DFT results

Calculations on the (110) surface of Sc2AlN3 (space group I4/mmm) (11.0 Å film) with DFT-LDA (remark: doubtful: it includes the strain energy of another functional's geometry) yield a surface energy of 1.36 J/m2.

With DFT (PBE), we obtain for the (100) surface of orthorhombic VTiO4 (space group Cmmm) (9.8 Å thick) a surface energy of 0.55 J/m2.

Calculations on the (100) surface of orthorhombic MgGeN2 (space group Pna2_1) (10.9 Å thick) with DFT-LDA yield a surface energy of 1.94 J/m2.

Calculations on the (10-10) surface of ZrN (space group P63/mmc) (11.0 Å film) with PET-OMAD-S (machine-learned potential) yield a surface energy of 2.14 J/m2.